1. gas-phase reaction of Ir(CH₂CHCH₂)(CO)₂ with CH₃OH giving the oxidative-addition product IrH(CH₂CHCH₂)(CH₃O)(CO)₂: ωB97X-D3(BJ) partial charge on the product's iridium atom (Hirshfeld scheme) 0.20 e
2. gas-phase oxidative addition IrCp(CO) + HBr → IrHCpBr(CO): ωB97X-D3(BJ) partial charge on the product's iridium atom (Hirshfeld scheme) 0.13 e
3. the gas-phase oxidative addition Ir(Me-amd)(CO) + CH3CH2I → Ir(Me-amd)(C2H5)I(CO), Me-amd: N,N'-dimethylacetamidinate: ωB97X-D3(BJ) partial charge on the product's iridium atom (Hirshfeld scheme) 0.24 e